Calculated properties

* Ti6MoCu (Pmmm): DFT-PBEsol bulk modulus 132 GPa